| crystal | case | method | remark | result |
|---|---|---|---|---|
| hydrogenated amorphous silicon carbonitride (a-SiCN:H, 39 at.% H, Si36N22C28H54 cell) | one Kr atom, at the bottleneck of one simulation cell, centered 1.69 Å from the nearest atom of the unperturbed glass, shortest guest–host contact Kr···H 2.72 Å | PBE0-D3(BJ) on r²SCAN+rVV10 geometries | not checked against measurements; the glass is a bond-switching model | E_TS − E_gas for permeation (TS: highest point of the easiest path through the glass, gas: free-gas reference state) 0.29 eV; diffusion activation energy E_D (maximum along the most favourable pathway through the glass, measured from the most stable site) 0.60 eV |
| amorphous Si40C44H60 (SiC:H, [H] = 42 at.%) | one CO2 molecule, at the bottleneck of one simulation cell, centered 1.55 Å from the nearest atom of the unperturbed glass, shortest guest–host contact O···H 1.92 Å | r²SCAN+rVV10 | not checked against measurements; the glass is a bond-switching model; for the intact gas, which may also react with the glass | E_TS − E_gas for permeation (TS: highest point of the easiest path through the glass, gas: free-gas reference state) 2.14 eV; diffusion activation energy E_D (maximum along the most favourable pathway through the glass, measured from the most stable site) 1.69 eV; ZPE correction to the permeation barrier 0.05 eV |
| amorphous-phase SiO2 | one N2 molecule, bottleneck geometry for a single cell: centre to nearest atom of the empty glass 2.23 Å, ring composition 9 Si and 9 O, shortest guest–glass separation N···O 2.60 Å | r²SCAN+rVV10 | not checked against measurements; a learned potential made the glass | E_TS − E_gas for permeation (TS: highest point of the easiest path through the glass, gas: free-gas reference state) 0.87 eV; diffusion activation energy E_D (maximum along the most favourable pathway through the glass, measured from the most stable site) 1.17 eV; ZPE correction to the permeation barrier 0.05 eV |
| organosilicate glass (SiCOH) with CH3/Si = 1/3 (Si30C10O55H30 model) | one Xe atom, at the bottleneck of one simulation cell, centered 0.87 Å from the nearest atom of the unperturbed glass, shortest guest–host contact Xe···H 2.77 Å | r²SCAN on r²SCAN+rVV10 geometries | not checked against measurements; the glass is a bond-switching model | E_TS − E_gas for permeation (TS: highest point of the easiest path through the glass, gas: free-gas reference state) 1.22 eV; diffusion activation energy E_D (maximum along the most favourable pathway through the glass, measured from the most stable site) 1.33 eV |